## ScCl<sub>3</sub>, two-dimensional structure
HSEsol results
theoretical bandgap: 5.46 eV

## Mg2Zn3O5 in Imm2, -2.25% biaxial strain in the (001) plane
PET-OMAD-S (machine-learned potential) results
E<sub>strain</sub>: 4.193 meV/atom
mean in-plane stress σ<sub>∥</sub> (positive = tensile): -2.558 GPa

## ZrTiSiGe in No. 47
DFT-PBE results
cell volume per atom: 17.2 Å3/atom

## HgZnTe<sub>2</sub> in No. 160, +1.2% biaxial strain in the (0001) plane
DFT-PBE results
minimum optical phonon frequency ω<sub>min</sub> at the Γ point (imaginary modes negative): 43.17 cm^-1

## W2Nb2SeTe7 in P3m1
vdW-DF2 results
remark: doubtful: it includes the strain energy of another functional's geometry
heat of formation: -0.05 eV atom⁻¹

## CdZnS<sub>2</sub> in No. 156, -1% biaxial strain in the (11-20) plane
HSE06@PBE results
theoretical bandgap: 2.45 eV

## BiSb3Se2Te4, sheet, +1% biaxial strain in its plane
PBE+D3(BJ) results
electron affinity χ: 4.52 eV

## rutile MnF2 in P42/mnm
CHGNet 0.3.0 (machine-learned potential) results
G<sub>VRH</sub>: 23.63 GPa
Hill Young's modulus E<sub>H</sub>: 62.73 GPa
Poisson's ratio (Voigt–Reuss–Hill average): 0.327
longitudinal sound velocity v<sub>l</sub> (polycrystalline): 4.957 km s⁻¹
isotropic aggregate V<sub>S</sub>: 2.511 km s⁻¹
θ<sub>D</sub> from the mean sound velocity: 350.0 K
experiment: shear modulus = 31.65 GPa (rutile, 300 K, Hill average of single-crystal constants, pulse ultrasonic), Poisson's ratio = 0.349 (rutile, 293 K, Hill average of single-crystal constants, pulse ultrasonic), longitudinal speed of sound = 5.71 km/s (rutile, polycrystal), transverse speed of sound = 2.76 km/s (rutile, polycrystal), Debye temperature = 397.5 K (rutile, 298 K, from elastic constants, from Hill average sound velocities at room temperature, ultrasonic pulse)

## MoTi4CN4 in Imm2, #44, uniaxial [010] strain of +1.5%
SevenNet-0 (machine-learned potential) results
cell volume per atom: 9.8 Å3/atom

## MnHfSi in No. 63
DFT-PBEsol results
theoretical density: 9.919 g cm⁻³
mean NN distance: 2.468 Å
length of lattice vector a: 3.458 Å
length of lattice vector b: 9.681 Å
lattice parameter c: 5.231 Å
average distance from the Hf site to its 4 nearest neighbors: 2.728 Å

## SnSi<sub>4</sub>Ge<sub>5</sub> in No. 82, -1% uniaxial strain along [001]
GLLB-SC results
theoretical lowest direct bandgap: 1.625 eV

## NbMoCN in P3m1, +1% uniaxial strain along [0001]
LAK results
DOS within ~0.2 eV of E<sub>F</sub>: 0.275 states/eV per atom
average v<sub>F</sub>: 3.692 10⁵ m/s

## V<sub>2</sub>S<sub>3</sub>Se in No. 187, +3% biaxial strain in the (0001) plane
PBE+D3(BJ) results
DOS within ~0.4 eV of E<sub>F</sub>: 0.466 states/eV per atom
spin polarization around the Fermi energy: -23.27 %
largest local magnetic moment (spin contribution): 0.842 Bohr magnetons
E<sub>strain</sub>: 18.30 meV/atom
mean in-plane stress σ<sub>∥</sub> (positive = tensile): 5.718 GPa

## Sn<sub>3</sub>STe<sub>2</sub> in No. 164
DFT-PBE results
G<sub>VRH</sub>: 26.80 GPa
Hill Young's modulus E<sub>H</sub>: 66.81 GPa
elastic stiffness constant C<sub>11</sub>: 77.91 GPa
elastic stiffness constant C<sub>12</sub>: 23.45 GPa
elastic stiffness constant C<sub>13</sub>: 32.30 GPa
elastic stiffness constant C<sub>33</sub>: 63.55 GPa

## CaMnTe<sub>2</sub> in No. 12
revPBE results
magnetic moment per atom: 0.00 μB/atom

## ThAsSe in No. 129
SevenNet-l3i5 (machine-learned potential) results
heat of formation: -1.43 eV atom⁻¹